First-principles data

| Crystal | Symmetry | System | Method | Remark | Result |
|---|---|---|---|---|---|
| SrMgTiPt2 | I-4m2 | Ca substituting for Mg, 1 in 5 | DFT (PBEsol) | - | density of states within about 0.4 eV of the Fermi level 0.877 states/eV per atom |
| MnSnSe4 | C2/m | sheet, 2 layers | DFT (LDA) | - | cleavage energy 0.33 J/m² |
| Mg2Sc3Hf intermetallic | P4/mmm, no. 123 | - | PET-MAD-S 1.6 (machine-learned potential) | - | elastic constant C44 47.42 GPa; Poisson's ratio (Hill average) 0.298; longitudinal speed of sound in a polycrystal 4.512 km/s; transverse speed of sound in a polycrystal 2.421 km/s; elastic Debye temperature 280.5 K |
| nickel carbonate (NiCO3) | R-3c, no. 167 | neutral O_i, relative to the pure elements, supercell of 40 atoms | LAK | not the ground state; doubtful: it includes the strain energy of another functional's geometry | defect formation energy 3.92 eV |
| calcium iridium oxide (Ca5Ir3O12) | P-62m, no. 189 | Hf_Ca (7-fold site), 1 out of 10 | rev-vdW-DF2 | doubtful: the average over energy may be far from the value at the Fermi level itself, and can even change the other way | density of states within about 0.4 eV of the Fermi level 0.484 states/eV per atom |
| titanium nickel silicide (TiNi3Si4) | Pmc21, no. 26 | neutral V_Ni (8-fold site), relative to the pure elements, supercell of 32 atoms | DFT (r2SCAN) | - | defect formation energy 1.82 eV |
| MnIr4Ga3 intermetallic | I4/mmm, no. 139 | neutral Ga_Mn, supercell size: 32 atoms | DFT (PBEsol) | - | density of states within about 0.4 eV of the Fermi level 0.314 states/eV per atom; spin polarisation near the Fermi level 40.15 %; net spin moment of the cell 13.6 μB; largest spin moment on one atom 3.652 μB |
| sodium silver fluoride (NaAgF2) | R-3m, no. 166 | Hg_Na, 1 out of 7 | DFT (r2SCAN) | - | theoretical widest gap near the Fermi level 1.428 eV; theoretical gap between filled and empty levels 0.000 eV |
| Co2LaSiP | I4mm, no. 107 | (100) slab, 7.9 Å thick | DFT (LDA) | - | density of states within about 0.2 eV of the Fermi level 0.626 states/eV per atom; largest spin moment on one atom 0.000 μB |
| scandium copper sulfide (Sc5CuS8) | F-43m, no. 216 | neutral He_i, relative to the pure elements, supercell of 28 atoms | DFT (LDA) | doubtful: it includes the strain energy of another functional's geometry | defect formation energy 0.27 eV |
| TiPdP | - | (001) film, about 11 Å thick (on the ordered crystal's own axes), with Hf for the outermost Ti | SOGGA | - | density of states within about 0.2 eV of the Fermi level 0.697 states/eV per atom |
| CaMo2O4 | Imma | Cr substituting for Mo, 1 in 8 | PBEsol+SOC | - | net spin moment of the cell 0.015 μB; largest spin moment on one atom 2.645 μB; largest orbital moment on one atom, in size 0.052 μB |
| Sr3Al11 | C2/m | Ge substituting for Al (12-fold site), 1 in 22 | DFT (LDA) | doubtful: the cells may differ in a second way, such as a distortion that only some of them made, so their differences needn't come from the stated change | density of states within about 0.4 eV of the Fermi level 0.329 states/eV per atom |
| iridium nickel silicide (Ir3NiSi2) | P-4m2, no. 115 | Ge_Si, 1 out of 8 | DFT (PBEsol) | - | density of states within about 0.4 eV of the Fermi level 0.636 states/eV per atom |
| ScKTeS | C2/m, no. 12 | - | WC | - | volume 27.3 Å³ per atom |
| Sc3Ag2Ga4 intermetallic | C2/m, no. 12 | (001) slab, 14.5 Å thick | DFT (r2SCAN) | - | density of states within about 0.2 eV of the Fermi level 0.472 states/eV per atom |